When a sheet of 2H-Br2La (1 layer thick) is calculated with r2SCAN+D3(BJ), the density of states within about 0.2 eV of the Fermi level is 1.464 states/eV per atom.

When a neutral W monovacancy in ordered Mo0.5W0.5S2 (P-6m2) (supercell size: 24 atoms, reference: pure elements) is calculated with rSCAN (remark: doubtful: it includes the strain energy of another functional's geometry), the formation energy is 6.61 eV.

We ran PBE on a (010) slab of GeIrNb (Pnma) (film thickness 5.9 Å) and found that its surface energy is 2.26 J/m2.

We ran r2SCAN+SOC on a (100) slab of Ge2HfPt (Pmn2_1) (film thickness 5.7 Å) (remark: doubtful) and found that its density of states within about 0.2 eV of the Fermi level is 0.275 states/eV per atom.

We ran PBEsol on Te-site Br (site 1 of 2) in a sheet of MoSeTe (12.5% Br-doped) (remark: doubtful) and found that its work function is 4.71 eV.

When a neutral Ti vacancy in HfZrTiN3 (I4mm) (30-atom cell) is calculated with PBEsol, the mean outward shift of the defect site's first shell of neighbours is 0.099 Å and the largest shift of a host atom is 0.128 Å.

We ran PBE+D3(BJ) on ordered CdS0.5Se0.5 (R3m) and found that its calculated smallest direct gap is 0.760 eV.

When Co-site Ag in CaF2-type CoSi2 (1 out of 8) is calculated with PBE, the density of states within about 0.4 eV of the Fermi level is 0.302 states/eV per atom.

We ran PBEsol on a (100) slab of Ca2Cl2CuO2 (I4/mmm) (film thickness 3.8 Å) and found that its surface energy is 0.65 J/m2.

When LaRhSi3 (I4mm) is calculated with rev-vdW-DF2, the density of states within about 0.2 eV of the Fermi level is 0.337 states/eV per atom.

We ran PBEsol on NaCl-type INa and found that its calculated widest gap near the Fermi level is 3.584 eV and its calculated gap between filled and empty levels is 3.584 eV. Experiment gives it a band gap of 5.9 eV (rock salt, mostly low-temperature values).

When a (110) slab of OZn (F-43m) (film thickness 4.9 Å) is calculated with HSE06@PBE, the calculated smallest direct gap is 3.131 eV. Measurements on bulk OZn (zinc blende, F-43m) find a band gap of 3.27 eV.

When ordered AlAs0.5P0.5 (P-4m2) is calculated with PBEsol, the volume is 21.7 Å³/atom.

When GaInO3 (R-3) is calculated with PW91, the calculated smallest direct gap is 1.969 eV. Experiment gives GaInO3 (β-Ga2O3 type, C2/m) a band gap of 3.3 eV (approximate).

We ran r2SCAN on C5Si3Ti2 (P3m1) and found that its lattice constant a is 3.171 Å and its lattice constant c is 13.13 Å.

We ran PBEsol on Al3Ga2InN6 (Cm) and found that its bulk modulus is 184 GPa.